DFT results

HfVSe<sub>4</sub> in P-3m1, trigonal by PBE+D3(BJ) → density 7.007 g cm⁻³, mean nearest-neighbour distance 2.581 Å, length of lattice vector a 3.557 Å, c-axis length 11.79 Å, average of the 6 shortest interatomic distances from the V site 2.523 Å
V2RuCoGe2 in Pmn21 by DFT-PBEsol → density 8.467 g cm⁻³, mean nearest-neighbour distance 2.423 Å, length of lattice vector a 3.780 Å, unit-cell parameter b 5.976 Å, c-axis length 7.069 Å, average of the 12 shortest interatomic distances from the Ru site 2.650 Å
CdZn<sub>2</sub>Se<sub>3</sub> in P3m1, trigonal by DFT-PBEsol → density 5.495 g cm⁻³, mean nearest-neighbour distance 2.467 Å, length of lattice vector a 4.076 Å, c-axis length 10.08 Å, average of the 4 shortest interatomic distances from the Se site 2.507 Å
CrNi6Al in P4/mmm by DFT-PBE → density 7.989 g cm⁻³, mean nearest-neighbour distance 2.489 Å, length of lattice vector a 5.021 Å, c-axis length 3.554 Å, average of the 12 shortest interatomic distances from the Cr site 2.499 Å